Simulation summary

gaseous Cu(OAc), name: (acetato)copper by binary-encounter-Bethe (BEB) theory on G0W0 levels//ωB97X-D3(BJ) (remark: not checked against measurements) → maximum total electron ionization cross section σ_max 12.0 Å², peak position of the electron-impact ionization cross section 100 eV
clean RuAl(110), ordered monolayer of the phosphonic acid C8H19O3P (R-PO(OH)2 → RPO3* + H2, R = octyl), grafting density 3.99 molecules/nm², 1 per simulation cell by r²SCAN+rVV10 on rev-vdW-DF2 geometries (remark: not checked against measurements; r2SCAN+rVV10's magnetism here may be an artefact) → reaction energy per molecule relative to the uncoated surface and gas-phase molecules (negative = favorable) -2.43 eV, substrate work function before coating 4.81 eV
ordinary near-interface As–As bond in Al2O3/In0.5Ga0.5As(001) (As-terminated substrate), 1.2 Å into the In0.5Ga0.5As from interface 1, the upper As-terminated (001) face of In0.5Ga0.5As against Al2O3, total charge 0, reaction: among the atoms of As-As + NH3, a step that breaks As-Al, O-Al and N-H and forms As-H by r²SCAN + transition-state theory with a kT/h prefactor (remark: one path at one site in one model; a more direct path may be much lower; the reactants have a lower arrangement; not checked against measurements) → log10(k_forward [s⁻¹]), ZPE included, at 125 °C 1.0, log10(k_forward [s⁻¹]), ZPE included, at 400 °C 6.1
cubic BN, O_N-C_B, charge +1, C3v symmetry, atom: the defect's C, with 3 N as neighbours by r²SCAN → Einstein frequency along the stiffest axis (all other atoms fixed) 1021 1/cm, second-highest vibrational wavenumber from the single-atom partial Hessian (all other atoms frozen) 1013 1/cm, single-atom vibrational frequency in the softest direction with all other atoms frozen 643 1/cm
reaction chd* → cyclo[CH2CHCHCHCHCH]* + H* on Ir(111) precovered with 1.9 hfac per nm², 1.61 nm² cell, chd: 1,3-cyclohexadiene, hfac: hexafluoroacetylacetonate by r²SCAN+rVV10//rev-vdW-DF2 (remark: the same calculation in rev-vdW-DF2 missed its lab check on clean surfaces' barriers; the clean surface's cell may differ in width) → ΔE_TS relative to the clean surface (gas-phase reference for both) -0.02 eV
4H-SiC, Si vacancy next to vanadium on the Si site, 4H polytype, charge -2, spin 1/2, on the hexagonal site of Si and the quasi-cubic site of Si, about C1 symmetry, nucleus: Si with 4 C at 1.82 to 1.91 Å, 1.82 Å from the atom with the most spin by HSE (remark: the ground state is unsure; the isotropic part lacks core polarization) → smallest-magnitude principal value of the ²⁹Si hyperfine tensor 27.3 MHz, ²⁹Si hyperfine parameter A_2 (principal values ordered by magnitude) 28.1 MHz, largest-magnitude principal component of A(²⁹Si) 30.0 MHz
Al2 Pt1 (Fm-3m), Nb_Al defect by RPBE on r²SCAN geometries (remark: not checked against measurements) → Nb impurity formation energy, referenced to bulk Nb and bulk Al 1.40 eV
gaseous AlCl2(OPh), name: dichloro(phenoxo)aluminium by binary-encounter-Bethe (BEB) theory on G0W0 levels//ωB97X-D3(BJ) (remark: not checked against measurements) → total electron ionization cross section at 10 eV 0.303 Å², total electron ionization cross section at 12 eV 0.994 Å², total electron ionization cross section at 15 eV 3.52 Å², total electron ionization cross section at 20 eV 8.95 Å², total electron ionization cross section at 30 eV 16.7 Å², total electron ionization cross section at 50 eV 23.0 Å²
additional manganese atom in the amorphous Al2O3 matrix, in the +1 charge state, mean over the most stable site of each cell by r²SCAN (remark: a learned potential made the glass; charge or spin leaves the guest in some cells) → Bader partial charge of manganese 1.03 e, net spin magnetization 4.5 μB
cubic Y2O3 (Ia-3), O_i-Ge_Y, charge 0, spin 1/2, on the Y site with 6 O at a mean 2.28 Å, about C1 symmetry, nucleus: O with 1 Ge at 1.75 Å and 3 Y at 2.43 to 3.03 Å, 2.19 Å from the atom with the most spin by DD-PBE0 on HSE06 geometries (remark: this charge is never the stable one) → ¹⁷O hyperfine coupling (A_xx + A_yy + A_zz)/3 -111 MHz, uniaxial hyperfine constant b of the oxygen-17 nucleus (A∥ = a + 2b) -21.9 MHz, quadrupolar coupling constant χ of oxygen-17 -6.80 MHz, site spin magnetisation (Voronoi-cell integration) 0.133 electrons
bilayer of H-MoSTe (Te-Mo-S from the bottom) on H-MoSTe (S-Mo-Te from the bottom) in AbA CbC stacking, stacking sequence read from the bottom up, capital letters denote anions by optB86b-vdW (remark: not checked against measurements; sensitive to the choice of valence shells) → ΔE_tot w.r.t. AbA BaB stacking 50.32 meV per unit cell, interlayer distance between facing atomic planes 3.811 Å
hydroxylated (101) face of α-cristobalite SiO2 with 4.9 OH nm⁻² present as single silanols, gain peak (mostly the antisymmetric C-H stretch of CH3 bonded to Ga) in the infrared difference spectrum (after less before, reacting groups only, field normal to the surface, 20 cm-1 line width) of the step O-SiMe3* + GaMe3 → O-GaMe2* + SiMe4 (earlier: SiMe3(NMe2) binds at O-H and loses NMe2 as HNMe2), cell area 1.6 nm² by r²SCAN+rVV10 (remark: not checked against measurements; the product may have lower forms) → per-cell gain in infrared absorption intensity, given as that of one equally tall line 6.2 km/mol
Co1 Si2 (Fm-3m), Fe_Si defect, element-rich limits at μ_i = μ_i(pure element) or where a vacancy formation energy reaches zero, other compounds neglected by RPBE on r²SCAN geometries (remark: not checked against measurements) → Fe impurity formation energy in the Co-rich limit, referenced to bulk Fe 0.20 eV, Fe impurity formation energy in the Si-rich limit, referenced to bulk Fe 0.82 eV
Ta2AlC (P63/mmc), Mg migration by the vacancy mechanism, on Al's site, paired with a vacancy of Al by r²SCAN (remark: not checked against measurements) → vacancy–solute binding energy, positive for attraction -0.07 eV
an O vacancy in amorphous In-Ga-Zn oxide (In:Ga:Zn = 2:1:3), mean over sites by DD-PBE0 + transition-state theory with r²SCAN prefactors (remark: a learned potential made the glass; not checked against measurements; leaves out hops that are too fast for the theory, which lowers the mean) → log10(rate/s⁻¹) at T = 400 °C, vacancy migration by the lowest-barrier single hop, charge +2 8.1
(110) face of germanium capped with chlorine atoms, neutral S atom on Ge's site, 1.36 nm² surface cell by r²SCAN+rVV10 (remark: this method missed its lab check; includes the strain of a crowded layer) → E_seg (layer 6 → top layer), negative if favorable -0.67 eV, segregation energy from the 6th to the 3rd atomic layer, negative if favorable -0.40 eV, surface segregation energy from the sixth layer, with the Cl at the top-layer site going to ½ Cl2 gas (negative if favored) -0.30 eV